rev-vdW-DF2 predicts that CH3CH2I on Rh(111) (remark: this method missed its lab check on binding energies) has a ΔG_ads (harmonic approximation, 200 °C, 10 Pa) of -0.12 eV, a ΔG_ads (harmonic approximation, 300 °C, 10 Pa) of 0.12 eV and a ΔG_ads (harmonic approximation, 400 °C, 10 Pa) of 0.36 eV.
HSE06 ΔSCF on r²SCAN+rVV10 geometries gives a Si atom (in C6H14NSi; bonded to N and 2 C, and to O of the surface) of the adsorbed product of the step O-H* + SiMe3(NC4H8) → O-SiMe2(NC4H8)* + CH4 on a-SiO2 functionalized with OH at 4.1 groups/nm² (0.69 nm⁻² coverage) (remark: not checked against measurements; one small patch, and a learned potential made the glass; the surface is metastable, as it has a lower form; the product may have lower forms) a core-level Si 2p3/2 binding-energy shift (relative to Si bonded to N and 3 C in gaseous SiMe3(NC4H8)) of 1.33 eV.
RPBE on rescaled r²SCAN geometries gives (111) cleavage of zirconium monocarbide (Fm-3m, cubic) (cleaved between atomic layers 1.36 Å apart, one surface Zr-terminated and the other C-terminated) (remark: not checked against measurements) a rigid decohesion energy (sum over both surfaces, no relaxation) of 9.73 J m-2 and a maximum traction under rigid separation (estimated at the r2SCAN peak-traction opening) of 59.7 GPa.
LAK on r²SCAN geometries predicts that an In atom (bonded to 4 O and 1 H; to 5 O without the defect; 1.97 Å from the defect) at an O vacancy holding one H (charge +1; as H on metal; the missing O was bonded to 1 In, 1 Ga and 1 Zn; nearest metals Zn at 1.9 Å, In at 2.2 Å, Zn at 2.7 Å, Ga at 2.9 Å and In at 3.2 Å) in low-density amorphous InGaZnO4 (5.24 g/cm³) (remark: such values missed their lab check, which had only other elements; a learned potential made the glass) has a quadrupole coupling constant C_Q of ¹¹⁵In of 212 MHz.
r²SCAN+rVV10 gives the reaction HfCl4 → HfCl4* (between the inhibitors) at a full inhibitor layer of ethanol (bound by EtOH → C2H5O* + ½ H2; 5.7 per nm²) on clean ruthenium (0001) surface (1.57 nm² supercell) (remark: not checked against measurements; the inhibitors move aside, over an unknown barrier) a reaction energy to the adsorbed products, relative to the separated reactants of -2.19 eV.
HSE predicts that a complex of a silicon monovacancy and interstitial oxygen in beta-trisilicon tetranitride (charge-state-specific ground-state geometry) (remark: the supercell may bias an open shell's anisotropy; not checked against measurements) has a lowest principal value of the defect elastic dipole, q = -3, Fermi energy at the valence-band maximum (expansion positive) of 7.3 eV, an elastic dipole tensor, middle principal component, q = -3, E_F at VBM, positive if the defect expands the lattice of 14.0 eV and a maximum eigenvalue of the elastic dipole tensor P_ij for q = -3 and E_F = E_VBM (positive = expansive) of 18.4 eV.
transition-state theory on rev-vdW-DF2//r²SCAN+rVV10 predicts that the reaction SiH2Cl* + H* → SiH2* + HCl(g) (elimination from an adsorbed fragment; the group's Cl leaves with the other site's H, and its Si atom bonds to that site) at an atom of a step's edge and a top atom bonded to it (C-SiH2Cl and Si-H) on otherwise H-covered 4H-SiC(0001) with bilayer steps (2.62 nm² cell) (remark: not checked against measurements) has a log10 of the rate constant in s⁻¹ from the start of the path at 1100 °C of 4.6, a log10 of the rate constant in s⁻¹ from the start of the path at 1350 °C of 6.1 and a log10 of the rate constant in s⁻¹ from the start of the path at 1600 °C of 7.2.
optB88-vdW//rev-vdW-DF2 gives the reaction Mo(NH3)Br4* → Mo(NH2)Br4* + H* on Mo/N-terminated β-Mo2N(001) (remark: this method puts whole depositions too far uphill) a surface reaction energy ΔE, each adsorbate in its own cell of -0.21 eV.
transition-state theory on ωB97M-V//r²SCAN+rVV10 predicts that the reaction O-H* + MoO2Br2 → O-MoOBr2(OH)* on amorphous Al2O3 with 7.2 OH per 100 Å² of surface (surface cell area 1.11 nm², p = 10 Pa) (remark: r2SCAN+rVV10 missed its lab check on sticking probabilities; includes a surface proton's move; one patch of a glass that a learned potential made; the product can fall back, so it assumes a further step that takes 1 s; the slab has a lower form; with estimated vibrations) has a common logarithm of the net per-site reaction rate in s⁻¹ at 150 °C, competition from other reactions ignored of -8.0, a common logarithm of the net per-site reaction rate in s⁻¹ at 250 °C, competition from other reactions ignored of -6.4, a common logarithm of the net per-site reaction rate in s⁻¹ at 350 °C, competition from other reactions ignored of -6.2 and a common logarithm of the net per-site reaction rate in s⁻¹ at 450 °C, competition from other reactions ignored of -7.3.
ωB97M-V/SMD//B3LYP-D4 gives the aqueous cleavage of the Si-Si bond of Si(OH)3-SiH3 (a cluster model of silicon) by HF2⁻ with NH4⁺ (3 further explicit waters, etchant at 1 mol/L, its parts already together, associative path) (remark: this method missed its lab check) an electronic energy of the entrance-channel complex relative to the separated-reactant asymptote of -51.0 kJ mol⁻¹, an electronic energy of TS1 (Si–F bond formation) relative to the isolated reactants of -21.1 kJ mol⁻¹, a ΔE_el (separated reactants → INT1 adduct) of -32.1 kJ mol⁻¹, a second-transition-state electronic energy ΔE measured from the isolated reactants (Si–Si bond scission) of 2.2 kJ mol⁻¹, an electronic energy of the second intermediate (bond cleaved, new group on the central atom) relative to the separated reactants of -16.3 kJ mol⁻¹ and an electronic energy of the third transition state relative to the separated reactants (Si-F forms and H transfer) of 14.0 kJ/mol.
r²SCAN+rVV10 predicts that the reaction RuO4 → RuO3* + O* at a full inhibitor layer of acetic acid (bound by AcOH → C2H3O2* + ½ H2; 6.7 per nm²), less one molecule per cell, on clean copper (111) surface (1.48 nm² supercell) (remark: the inhibitors move aside, over an unknown barrier) has a Bader net atomic charge of the reacting Cu at the saddle point of 0.33 e, a Bader net atomic charge of the reacting Ru at the saddle point of 1.55 e and a Bader net atomic charge of the reacting O at the saddle point of -1.02 e.
r²SCAN+SOC gives BaAu2Sn2 (P4/nmm, tetragonal) (geometry optimized at the r²SCAN level) a G/A (ballistic) across (001) of 0.262 ×10¹⁵ S/m², a G/A (ballistic) across (100) of 0.519 ×10¹⁵ S/m², a G/A (ballistic) across (110) of 0.506 ×10¹⁵ S/m², a G/A (ballistic) across (101) of 0.499 ×10¹⁵ S/m² and a G/A (ballistic) across (111) of 0.494 ×10¹⁵ S/m².
r²SCAN on HSE06 geometries predicts that gallium-site cobalt in hexagonal gallium(III) nitride (charge 0, spin 2, about Cs symmetry, nucleus: Ga with 4 N at 1.94 to 1.95 Å, 3.18 Å from the atom with the most spin, mean of 2 alike, the higher in isotropic coupling's size of 2 such) has a ⁶⁹Ga quadrupolar coupling constant C_Q of -2.53 MHz and an atomic spin population (Voronoi partitioning) of 0.011 electrons.
ωB97M-V/SMD//B3LYP-D4 predicts that the aqueous cleavage of the Sb-O bond of Sb(OH)2-OSb(OH)2 (a cluster model of the native oxide of a III-V compound of Sb) by HF2⁻ (microsolvated by 3 extra waters, 1 mol/L etchant, associative route) (remark: this method missed its lab check) has an electronic energy of the entrance-channel complex relative to the separated-reactant asymptote of -57.9 kJ mol⁻¹, a ΔE_elec of TS1 (Sb–F formation, H transfer) vs. separated reactants of -36.0 kJ mol⁻¹, a ΔE_el (separated reactants → INT1 adduct) of -44.5 kJ mol⁻¹, an electronic energy of TS2 (2 H transfers) relative to the separated reactants of -24.2 kJ mol⁻¹, a ΔE_el(separated reactants → adduct IM2) of -59.7 kJ mol⁻¹ and an electronic energy change from the isolated reactants to the product complex of -80.9 kJ mol⁻¹.
r²SCAN+rVV10 gives Al 6-mer on Si(111) with a complete CH3 termination of one CH3 on every top Si atom (lowest-lying isomer found, unreacted with the support) (remark: this method missed its lab check; may include a change of the surface itself) a detachment energy of one atom to an isolated adatom of 2.98 eV.
r²SCAN gives hydrogen interstitial (H_i) in a-In-Ga-Zn-O with In:Ga:Zn = 2:1:3 (charge -1, hydroxyl O bonded to Zn at 2.12 Å and In at 2.24 and 2.26 Å, next O at 1.62 Å from H) (remark: a learned potential made the glass; this method's wavenumbers just missed their lab check) an O-H stretching mode frequency (harmonic) of 2882 cm^-1, an O–H bond length of 1.006 Å and a net Bader charge of H of 0.61 e.